| Compound | System | Functional | Remark | E(+3/+2) − EV, with EV of InAs [eV] |
|---|---|---|---|---|
| near-interface arsenic vacancy in the Al2O3/In-terminated InAs(001) stack | 2.0 Å deep in InAs, from interface 1 at its cation-terminated top (001) face bordering Al2O3 | TASK | one site in one model; a metastable level in HSE06; includes a wider rearrangement of the stack; the defect moves or rebonds away from this site; the same calculation in HSE06 missed its lab check | 0.27 |